## free-standing Hf0.5Zr0.5O2 slab (parent phase: monoclinic P21/c, orientation: (110), cation layers: 4), alternating Hf and Zr planes, bare surfaces
one-shot HSE06 on r2SCAN+rVV10 orbitals and geometries results
remark: not checked against measurements; the k-mesh can miss a band edge
ionization energy averaged over both surfaces: 6.89 eV
electron affinity χ (two-surface average): 1.53 eV
calculated E_gap (counting any surface states): 5.36 eV

## transition state for diffusion of N into the stepped Mo(321) surface, N areal density 1.8 nm⁻², path endpoints: lowest-energy sites on the surface and up to 2.15 Å below it
rev-vdW-DF2 results
maximum atomic displacement d_max in the host: 0.50 Å
E_strain(host): 1.39 eV

## Mo(110)–amorphous Al2O3–Mo(110) junction with O added at an areal density of 6.2 nm⁻², Nb on Al's site (2.1 Å into the amorphous Al2O3 from the electrode's outer plane; nearest its centre are Nb at 0.0 Å, O at 2.0 Å and O at 2.0 Å) in a stack
PBEsol on r2SCAN geometries results
remark: atoms' shifts narrowly missed their lab check; one small model of the interface; the stack has a lower, rebuilt form
initial-state O 1s core-level shift (CLS) in binding energy due to the defect for a single atom at 2.0 Å from its centre (lower in value of 2 inequivalent sites there): 0.29 eV
defect-induced ΔEB(O 1s) (initial state, one atom 2.0 Å from the defect center, higher of 2 distinct values there): 0.50 eV
defect-induced O 1s core-level binding energy shift (initial-state approximation, single atom at 2.1 Å from the defect centre, 3rd highest in value of 3 groups there): -0.03 eV
initial-state ΔBE(O 1s) due to the defect (single atom, 2nd highest ΔBE of 3 site types 2.1 Å from defect center): 0.18 eV
defect-induced ΔEB(O 1s) (initial state, one atom 2.1 Å from the defect center, highest of 3 distinct values there): 0.31 eV
defect-induced initial-state ΔEB(Mo 3d) for one atom at a distance of 2.7 Å from the defect center: -0.17 eV

## monoclinic hafnium(IV) oxide in P2_1/c, no. 14, N_i center, spin magnetic moments of 0 and 1 μB in charge states -1 and -2, respectively
HSE06 results
remark: one charge is never the lowest (negative U); the carrier changes its orbital on the way; one vibration describes it poorly; from an extrapolated curve; such barriers missed their lab check, and real ones can be far lower
classical electron-capture energy barrier from the crossing of the configuration-coordinate curves, initial charge -1: 0.45 eV
Eb (Marcus), electron capture, q = -1: 0.33 eV